Computed values

We ran r2SCAN meta-GGA on the (10-10) surface of Fe2Si (space group P-62m) (16.7 Å film) and found that its surface formation energy is 2.3 J/m^2.